Calculated properties

With GGA-PBE, we obtain for Mg3(BO3)I3 in #4 a cell volume per atom of 29.6 A^3/atom.